{"compound": "AlBN2 (0 1 0)", "space_group": "Pmc21, orthorhombic", "system": "slab thickness = 15.1 Å", "method": "DFT-r2SCAN", "mean nearest-neighbour (NN) spacing [Å]": 1.657, "slab thickness between the outermost nuclei [Å]": 13.13, "min. internuclear distance [Å]": 1.557}
{"compound": "Al4P3Sb", "space_group": "R3m, rhombohedral", "system": "Zn substituting for Al (site 4 of 4), sublattice concentration 1/16", "method": "optB88-vdW", "remark": "doubtful: it includes the strain energy of another functional's geometry", "substitutional energy [eV]": 0.90}
{"compound": "C14 ZrOs2", "system": "neutral Zr-on-Os antisite (6-fold site), supercell of 36 atoms", "method": "DFT-r2SCAN", "DOS within ~0.4 eV of EF [states/eV per atom]": 0.901}
{"compound": "W3MoSi8", "space_group": "P2/m, monoclinic", "system": "neutral W vacancy (site 2 of 2), supercell of 24 atoms", "method": "DFT-PBEsol", "average displacement of first-nearest-neighbor atoms away from the defect site [Å]": -0.059, "largest displacement of a host atom [Å]": 0.082}
{"compound": "InGa2AlAs4 (11-20)", "space_group": "R3m, rhombohedral", "system": "slab thickness = 6.2 Å", "method": "DFT-PBE", "mean nearest-neighbour (NN) spacing [Å]": 2.499, "slab thickness between the outermost nuclei [Å]": 4.931, "min. internuclear distance [Å]": 2.452}
{"compound": "Rb2K2AlGa3H16", "space_group": "Fmmm", "method": "DFT-PBEsol", "remark": "doubtful: the cell and its end members may not have kept one structure", "mixing enthalpy with respect to Cmmm RbKAl2H8 and Cmmm RbKGa2H8 [meV atom⁻¹]": 1.502}
{"compound": "4H-elemental silver (0001)", "space_group": "P63/mmc, hexagonal", "system": "slab thickness = 16.3 Å", "method": "SCC-DFTB (tight binding)", "surface formation energy [J m-2]": 1.06, "observed": "Ag (Fm-3m): mean surface energy = 1.14 J/m² (crystal-vapour)"}
{"compound": "TiPtSi (0 1 0)", "space_group": "Pnma, orthorhombic", "system": "slab thickness = 7.6 Å", "method": "DFT-r2SCAN", "surface formation energy [J m-2]": 2.41}
{"compound": "boron arsenide (BAs)", "space_group": "P3m1, trigonal", "method": "rev-vdW-DF2", "cell length a [Å]": 3.388, "c [Å]": 7.372, "mass per unit volume [g/cm^3]": 3.885, "mean nearest-neighbour (NN) spacing [Å]": 1.956, "mean interlayer distance [Å]": 3.686, "observed": "BAs (zincblende, F-43m): density = 5.22 g/cm³ (300 K)"}
{"compound": "BiSb3Se2Te4", "space_group": "Cm, monoclinic", "method": "DFT (LDA)", "remark": "doubtful: it includes the strain energy of another functional's geometry", "enthalpy of formation [eV atom⁻¹]": -0.20}
{"compound": "BiSbTe3", "system": "neutral Bi-on-Te antisite (next to 3 Bi and 3 Sb) in a sheet, supercell of 20 atoms", "method": "revPBE", "work function Φ [eV]": 4.92}
{"compound": "zirconium orthosilicate (ZrSiO4)", "system": "film, in (110) orientation,, thickness ~9 Å, S replacing the outermost O atoms", "method": "DFT-PBEsol", "mean nearest-neighbour (NN) spacing [Å]": 1.801, "thickness d from the bottommost to the topmost atom [Å]": 10.10, "substituent–host NN distance in the slab [Å]": 2.092}
{"compound": "In2PSb", "system": "film, in (11-20) orientation,, film thickness ~9 Å, {110}-oriented with respect to the parent cubic axes, Bi in place of the outermost Sb", "method": "DFT-HSE06", "calculated direct gap Eg,dir [eV]": 1.359}
{"compound": "Ag3In (10-10)", "space_group": "P-3m1, trigonal", "system": "slab thickness = 7.8 Å", "method": "DFT-r2SCAN", "mean nearest-neighbour (NN) spacing [Å]": 2.863, "slab thickness between the outermost nuclei [Å]": 6.088, "min. internuclear distance [Å]": 2.851}
{"compound": "Janus PtSSe", "space_group": "P3m1, trigonal", "system": "isolated sheet, 3-layer", "method": "PBE+D3(BJ)", "cleavage energy [J m-2]": 0.74}
{"compound": "GeSb2Se2Te2", "system": "neutral Te vacancy (3-fold site) in a sheet, supercell of 28 atoms", "method": "revTPSS", "remark": "doubtful", "EA [eV]": 4.14}
{"compound": "InGa3As2Sb2", "space_group": "P3m1", "system": "neutral Ga vacancy (site 2 of 3), under +1.6% of biaxial strain in the (0001) plane, 32-atom cell, from the pure elements", "method": "PW91", "remark": "doubtful: it includes the strain energy of another functional's geometry", "defect formation energy [eV]": 2.16}
{"compound": "GeSiO4", "space_group": "P21212", "method": "DFT-PBE", "enthalpy of formation [eV atom⁻¹]": -2.04}
{"compound": "zinc-blende SiGe (1 1 0)", "system": "film thickness: 9.8 Å, termination: H", "method": "DFT (LDA)", "EA [eV]": 3.64}
{"compound": "Y3In2N5 (11-20)", "space_group": "R-3m, rhombohedral", "system": "slab thickness = 5.2 Å", "method": "DFT-HSE06", "EA [eV]": 3.03}
{"compound": "rhombohedral trinickel disulfide", "system": "with -3% equibiaxial strain applied parallel to (0001)", "method": "DFT-PBE", "DOS within ~0.4 eV of EF [states/eV per atom]": 0.494}
{"compound": "Co2ICl3", "system": "isolated sheet", "method": "DFT-PBE", "DOS within ~0.4 eV of EF [states/eV per atom]": 0.696, "spin polarisation of the electronic states near the Fermi level [%]": -75.85, "max. atomic spin moment ms [μB]": 2.414, "E_mix (reference: CoCl2 and CoI2 sheets of the same type) [meV atom⁻¹]": 23.62}
{"compound": "Ga3Al2NP4 (11-20)", "space_group": "R3m, rhombohedral", "system": "slab thickness = 5.6 Å", "method": "DFT-PBEsol", "calculated direct gap Eg,dir [eV]": 0.566}
{"compound": "rock-salt lead(II) selenide (0 0 1)", "space_group": "Fm-3m, cubic", "system": "slab thickness = 9.2 Å", "method": "DFT-PBEsol", "mean nearest-neighbour (NN) spacing [Å]": 2.957, "slab thickness between the outermost nuclei [Å]": 5.981, "min. internuclear distance [Å]": 2.924}